First-principles data

Calculations on Ti₂TaGe₆ (No. 21) with PBEsol yield a density of states N(E) averaged over approximately EF ± 0.2 eV of 0.337 states/eV per atom, a G_VRH of 110.2 GPa, an isotropic Young's modulus in the Voigt–Reuss–Hill (VRH) scheme of 262.6 GPa, a Poisson's ratio (Hill) of 0.191, a polycrystalline longitudinal elastic wave velocity vl of 5.843 km s⁻¹ and a polycrystalline transverse sound velocity of 3.611 km s⁻¹.
With HISS, we obtain for CdHgSe₂ (No. 8) a calculated energy band gap of 1.03 eV.